DFT results

With r²SCAN, we obtain for Ca5Ge3 (I4/mcm) a spin polarisation of the current, negative for the minority spin of 0.0 %, a lowest plasma frequency of any direction of 0.77 eV, a highest plasma frequency of any direction of 0.79 eV, a resistivity times mean free path of 186.3 10⁻¹⁶ Ω m², a resistivity times mean free path, along the best axis of 166.3 10⁻¹⁶ Ω m² and a resistivity times mean free path, along the worst axis of 198.2 10⁻¹⁶ Ω m². Calculations on MoCoP (Pnma) with r²SCAN yield a spin polarisation of the current, negative for the minority spin of 31 %, a lowest plasma frequency of any direction of 1.63 eV, a highest plasma frequency of any direction of 2.75 eV, a resistivity times mean free path of 25.5 10⁻¹⁶ Ω m², a resistivity times mean free path, along the best axis of 17.5 10⁻¹⁶ Ω m² and a resistivity times mean free path, along the worst axis of 46.6 10⁻¹⁶ Ω m². Calculations on SrPb (Cmcm) with r²SCAN+rVV10 yield a spin polarisation of the current, negative for the minority spin of 0.0 %, a root-mean-square Fermi velocity of 5.83 10⁵ m/s, a lowest plasma frequency of any direction of 2.04 eV, a resistivity times mean free path of 36.7 10⁻¹⁶ Ω m², a resistivity times mean free path, along the best axis of 26.9 10⁻¹⁶ Ω m² and a resistivity times mean free path, along the worst axis of 62.7 10⁻¹⁶ Ω m². Calculations on LuHf2Ru3Si3 (Amm2) with r²SCAN+rVV10 yield a spin polarisation of the current, negative for the minority spin of 0.0 %, a root-mean-square Fermi velocity of 5.99 10⁵ m/s, a lowest plasma frequency of any direction of 1.44 eV, a resistivity times mean free path of 20.2 10⁻¹⁶ Ω m², a resistivity times mean free path, along the best axis of 7.8 10⁻¹⁶ Ω m² and a resistivity times mean free path, along the worst axis of 121.0 10⁻¹⁶ Ω m². With r²SCAN, we obtain for RhSn2 (Cmce) a spin polarisation of the current, negative for the minority spin of 0.0 %, a lowest plasma frequency of any direction of 1.86 eV, a highest plasma frequency of any direction of 4.46 eV, a resistivity times mean free path of 22.7 10⁻¹⁶ Ω m², a resistivity times mean free path, along the best axis of 16.8 10⁻¹⁶ Ω m² and a resistivity times mean free path, along the worst axis of 72.2 10⁻¹⁶ Ω m². Calculations on Li3SrGeN2 (P21/m) with r²SCAN+rVV10 yield a spin polarisation of the current, negative for the minority spin of 0.0 %, a Fermi velocity of 8.12 10⁵ m/s, a lowest plasma frequency of any direction of 0.40 eV, a resistivity times mean free path of 46.3 10⁻¹⁶ Ω m², a resistivity times mean free path, along the best axis of 16.2 10⁻¹⁶ Ω m² and a highest plasma frequency of any direction of 4.95 eV. With GGA-PBE, we obtain for MgIrGa2 (P42/mnm) a spin polarisation of the current, negative for the minority spin of 0.0 %. Calculations on Nb3Te2 (I4/mmm) with r²SCAN yield a spin polarisation of the current, negative for the minority spin of 0.0 % and a difference between the highest and the lowest plasma frequency of 3.39 eV.